compound  symmetry  system  functional  remark  result
triclinic Ru2As2TeSe  No. 2  pressure: 4 GPa  HSE  -  first-shell Ru bond distance (max.) 2.865 angstrom; volumetric change -2.537 %
monoclinic Ba2MnP2O8  No. 12  -  PBEsol+SOC  -  net magnetic moment μ 0.4 μB/atom
orthorhombic C3H5P3O8  No. 36  -  r2SCAN+D3(BJ)  -  formation energy -1.2 eV/atom
monoclinic MgSnSi2O7  No. 5  cell parameters taken from MgTiSi2O7  GGA-PBEsol  -  median optical transition energy E_med 11.32 eV
FePd6Ir  P4/mmm  -  GGA-PBEsol  -  unit-cell parameter a 3.854 angstrom; unit-cell edge length c 7.636 angstrom; ρ 12.98 g/cm3; mean NN distance 2.701 angstrom
rhombohedral Si3Cr2C2N3  No. 160  pressure: 16 GPa  GGA-PBEsol  -  unit-cell parameter a 2.711 angstrom; unit-cell edge length c 35.99 angstrom; ρ 5.528 g/cm3; mean NN distance 1.920 angstrom; average Cr-site bond length (6 nearest neighbors) 2.079 angstrom
hexagonal CuZn2Ge  No. 194  -  MACE-MPA-0 (machine-learned potential)  without LO-TO splitting  highest optical phonon frequency at Γ 204 cm⁻¹
tetragonal Sr4Au3Sb  No. 139  ε_biax = -1% in the (001) plane  HSE  -  density of states N(E) averaged over approximately EF ± 0.2 eV 0.463 states/eV per atom; strain energy Es 1.483 meV atom⁻¹; mean in-plane stress σ∥ (positive = tensile) -0.848 GPa
rhombohedral Rb3K2LiAs2  No. 166  -  mBJ  -  computed Eg^dir 1.822 eV
orthorhombic Sr2CaMgCl8  No. 65  -  MN12-SX  -  computed band gap Eg 5.8 eV
FeCo5  Cmmm  -  PBEsol+DMFT  -  largest persistent d-electron local moment in the paramagnet 1.756 Bohr magnetons; instantaneous d-shell moment (maximum over sites) 2.364 Bohr magnetons; mass enhancement m*/m 2.424
monoclinic Pb3ZnSSe3  No. 8  -  HSE  -  ρ 6.904 g/cm3; mean NN distance 2.630 angstrom; unit-cell parameter a 15.81 angstrom; lattice constant b 4.187 angstrom; unit-cell edge length c 7.222 angstrom; lattice angle β of the conventional cell 105.8 degrees